Ir2MnGa [P4/mmm], on the lattice of Ir2ZnGa / PBEsol+DMFT / max. long-lived d moment (PM state) 3.721 μ_B / instantaneous d-shell moment (maximum over sites) 3.863 μ_B
InCu₂Mg₃ [P4/mmm] / MACE-MPA-0 (machine-learned potential) / incompressibility 49 GPa
Ga2BP3 [P3m1], +2.4% uniaxial strain along [0001], other dimensions held / HSE06 / theoretical band-gap energy 1.6 eV
Na2Ga2O2SSe [Pm] / r²SCAN / a 5.647 Å / unit-cell parameter b 3.734 Å / cell parameter along the c axis 7.251 Å / ρ 3.567 g cm⁻³ / nearest-neighbor distance averaged over all atoms 2.097 Å / angle between the a and c axes of the conventional cell 90.11 deg
Cu3PS4 [Pmn21], -1.6% biaxial strain in the (001) plane / v2-sregTM / theoretical band-gap energy 1.3 eV
NbF₄ (niobium(IV) fluoride) [I4/mmm] / vdW-DF2 / DOS within ~0.2 eV of EF 0.596 states/eV per atom
AlSbO₄ (aluminium antimonate) [P2₁/c] / r²SCAN / static dielectric constant κ 11 [lab value: AlSbO4 (P42/mnm): static permittivity = 6.3 (ceramic, at 4 GHz)]
AgMgTe₂ [Amm2] / HSE06 (remark: doubtful: it relaxed to a cell whose proportions differ from the given one's by over 8%) / DOS within ~0.2 eV of EF 0.318 states/eV per atom / mean carrier speed at the Fermi energy 6.785 10⁵ m/s
SnTi₂AsTe₂ [P-4m2] / HSE06+D3(BJ) / V/N 20 Å³ per atom
Ti₂ZrN₃ [P4/mmm] / WC / DOS within ~0.4 eV of EF 0.401 states/eV per atom
CuMoTiZr [F-43m] / PET-MAD-S 1.6 (machine-learned potential) / polycrystalline shear modulus in the Voigt-Reuss-Hill approximation 56.66 GPa / Young's modulus (Voigt–Reuss–Hill average) 149.0 GPa / elastic stiffness c11 188.9 GPa / elastic stiffness c12 106.7 GPa / elastic stiffness c44 70.23 GPa / ν_VRH 0.315
AlHg₂AgSe₃S [Cm] / PBEsol (remark: doubtful: the gap is so narrow that the bands may be crossed or inverted) / theoretical band-gap energy 0.1 eV
Sc₄CS₂ [Cmmm], at the lattice parameters of Y₄CS₂ / optB88-vdW / DOS within ~0.2 eV of EF 0.826 states/eV per atom
MgPb₄S₅ [R-3m], at a pressure of 1 GPa / HSE06 / theoretical band-gap energy 0.7 eV
Ti4InO2S [P-6m2] / LDA (remark: doubtful: it includes the strain energy of another functional's geometry) / formation energy from the elements -1.9 eV/atom
BeTe [P42/mnm] / PET-MAD-S 1.6 (machine-learned potential) / formation energy from the elements -0.4 eV/atom